DFT results

Compound & Case & Functional & Remark & Result \\
\hline
bare TiN(100) slab & reaction CCTBA → Co2(CO)5(C6H10)* + CO* (CCTBA = dicobalt hexacarbonyl tert-butylacetylene) at a full inhibitor layer of aniline (bound by aniline → C6H6N* + ½ H2; 4.5 per nm²), less one molecule per cell,, supercell area 1.78 nm², p$_{gas}$ = 10 Pa & transition-state theory on r2SCAN+rVV10 & not checked against measurements; with estimated vibrations & Arrhenius parameter E$_a$ for the rate constant from the adsorbed state at 250 °C 1.34 eV; log10 of the prefactor of the reaction from the adsorbed state in s⁻¹ at 250 °C 12.9; log10 of the first-order rate constant for reaction of the adsorbed species, in s⁻¹, at 250 °C 0.0; log10(k_−1/s⁻¹) for the reverse step at 250 °C 12.4; log10 of the forward rate per site in s⁻¹ at 250 °C, ignoring the reverse reaction -7.6 \\
amorphous HfO$_2$ surface with an OH density of 6.7 nm⁻² & reaction MoOCl4 → MoOCl3* + Cl*, in-plane cell area 1.19 nm² & HSE06-D3(BJ)//r2SCAN+rVV10 & not checked against measurements; one patch of a glass that a learned potential made; other bonds change too & reaction energy from the separated reactants to the adsorbed products, with the surface annealed -2.52 eV \\